DFT results

trigonal Bi2GaTl in #156 (fixed InGaBi2 cell) was studied in PBEsol, where its calculated band-gap energy equals 0.00 eV.
Within PBEsol, hexagonal VMoS4 in #187 (+1% uniaxial strain parallel to [1-100]) is found to have a magnetization M of 0.12 Bohr magnetons per atom.
Within PBEsol, SiIrGe in P63/mmc is found to have a volumetric mass density of 11.01 g/cm^3, an average nearest-neighbour interatomic distance of 2.575 angstrom, an a-axis lattice constant of 4.306 angstrom, a c-axis lattice parameter of 5.507 angstrom and an average distance from the Si site to its 3 nearest neighbors of 2.486 angstrom.
trigonal AlZr3HfYN2 in #156 was studied in SevenNet-0 (machine-learned potential), where its shear modulus (VRH average) equals 41.61 GPa, its isotropic Young's modulus in the Voigt–Reuss–Hill (VRH) scheme equals 112.3 GPa, its single-crystal elastic constant C11 equals 184.0 GPa, its single-crystal elastic constant C12 equals 87.70 GPa, its single-crystal elastic constant C13 equals 96.44 GPa and its single-crystal elastic constant C33 equals 195.5 GPa.